DFT results

Within r2SCAN+rVV10 on rescaled PBEsol geometries, a (153)-oriented surface of cubic TiN (titanium nitride) (Fm-3m, No. 225) (unreconstructed, vicinal to N-ended (111), second lowest-energy edge termination in PBEsol at midway chemical potentials, whose least coordinated atom is N with 2 neighbours, stoichiometric) (remark: not checked against measurements) is found to have a work function of 6.0 eV. Measurements on TiN (Fm-3m) find a work function of 3.74 eV (approximate value). Within transition-state theory on ωB97M-V//r2SCAN+rVV10, the reaction O-H* + RuO4 → O-RuO3(OH)* on amorphous TiO2 with 4.1 OH/nm² (1.46 nm² surface unit cell, gas-phase pressure of 10 Pa) (remark: r2SCAN+rVV10 missed its lab check on sticking probabilities; its electronic state is in doubt; one patch of a glass that a learned potential made) is found to have a log10 of the reverse rate constant in s⁻¹ at 250 °C of 7.8. A Zn atom (bonded to 4 O; 3.68 Å from the defect) at an O vacancy holding two H (charge 0; as two H on metals; the missing O was bonded to 3 In and 1 Ga; nearest metals Ga at 1.9 Å, In at 2.3 Å, In at 2.6 Å, In at 2.6 Å and Ga at 3.3 Å) in amorphous In-Ga-Zn oxide (In:Ga:Zn = 2:1:2) was studied in r²SCAN (remark: not checked against measurements; a learned potential made the glass; with the core hole its sign may differ), where its Zn 1s XPS binding energy shift (initial-state approximation) referenced to the mean of all Zn sites in the defect-free film equals 0.01 eV and its initial-state ΔBE(Zn 1s) vs. the same atom without the defect equals 0.05 eV. SiH(NMe2)3 adsorbed on fluorinated monoclinic HfO2(001), with 7.6 bridging F per nm² (coverage 0.95 per nm², intact) was studied in rev-vdW-DF2//r2SCAN+rVV10 (remark: not checked against measurements; partly dissociated, with a bond stretched by over 18%; one of several forms of this termination; the surface is metastable, as it has a lower form), where its ΔE_ads (negative means binding) equals -1.34 eV.